Simulation summary

Task: estimate the HSE result for Ni2PdMoGe2 (P4mm, tetragonal) (-0.5% strain applied along the [001] axis).
Answer: DOS within ~0.2 eV of EF 0.493 states/eV per atom, strain energy 0.196 meV per atom and stress along the uniaxial loading direction (positive for tension) -0.973 GPa

Task: estimate the rev-vdW-DF2 result for SnCd4S5 (I4/mmm, tetragonal).
Answer: DOS within ~0.2 eV of EF 0.106 states/eV per atom